Calculated properties

At the r²SCAN+rVV10 level, C4H6PtS6 [P21/c] shows a Pt 5d orbital occupancy per atom of 8.6, a DOS-weighted average of E − E_VBM over occupied Pt 5d states of -3.26 eV, a C 2p orbital occupancy per atom of 3.2, a H 1s orbital occupancy per atom of 0.6, a DOS-weighted average of E − E_VBM over occupied H 1s states of -6.18 eV and a S 3p orbital occupancy per atom of 4.1.